First-principles data

ordered HfIn0.5Ga0.5 in #123 / PET-OMat-S (machine-learned potential) / formation energy -0.3 eV atom⁻¹
PdNi2Al in #123, at 7.5 GPa / revTPSS / theoretical bandgap 0.0 eV
Ba2HFI2 in #115 / optPBE-vdW / volume per atom 30 Å³ per atom
Sc2TiCo3 in #10 / vdW-DF / net magnetization 0.2 μB per atom